Computed values

Calculations on CaInVF6 in P312 (+2% uniaxial strain along [0001], other dimensions held) with TASK yield a calculated band gap of 0.00 eV.

With PET-OMat-S (machine-learned potential), we obtain for Cs2CaMg2Te4 (cesium calcium magnesium telluride) in No. 12 (remark: without LO-TO splitting) a highest zone-center phonon frequency of 280 cm⁻¹.

Calculations on VMnFeZn in F-43m with PBEsol (remark: doubtful) yield a formation energy of -0.07 eV per atom.

With HSE06, we obtain for Mn4FeRu3Ni4Al4 in No. 215 a density of states within about 0.4 eV of the Fermi level of 0.190 states/eV per atom, a spin polarisation near the Fermi level of 44.35 % and a largest spin moment on one atom of 4.056 μB.

Calculations on intermetallic CoNiAgCu in No. 25 (+0.5% uniaxial strain along [001]) with PBEsol yield a lattice constant a of 2.566 Å, a lattice constant b of 4.281 Å, a lattice constant c of 4.482 Å, a density of 9.748 g/cm³, a mean distance to the nearest neighbour of 2.512 Å and a shortest distance from Cu to its first shell of neighbours of 2.561 Å.

With PBEsol, we obtain for intermetallic CrFePt2 in No. 12 a volume of 13.2 Å³ per atom.

With HSE06, we obtain for InGaO3 (indium gallium oxide) in No. 169 (-3% uniaxial strain along [0001]) a mean transverse strain of 1.252 %.

Calculations on intermetallic IrCu3Al3 in No. 160 with LDA yield a density of states within about 0.2 eV of the Fermi level of 0.372 states/eV per atom.

Calculations on Cu2CoSiTe4 in No. 121 with PBEsol (remark: not the ground state) yield a formation energy of 0.02 eV per atom.

Calculations on GdKSe2 (gadolinium potassium selenide) in No. 166 (on the lattice of GdTlSe2) with MACE-MPA-0 (machine-learned potential) yield a shear modulus (Hill average) of 21.32 GPa, a Young's modulus (Hill average) of 52.62 GPa, an elastic constant C11 of 73.27 GPa, an elastic constant C12 of 17.76 GPa, an elastic constant C13 of 17.16 GPa and an elastic constant C33 of 50.76 GPa.

With HSE06, we obtain for La3Al15Ti5O37 (lanthanum aluminum titanium oxide) in No. 9 a formation energy of -3.12 eV per atom.

Calculations on BaCu4P2 (barium copper phosphide) in No. 166 (-1% biaxial strain in the (0001) plane) with HSE06 yield a calculated band gap of 0.00 eV.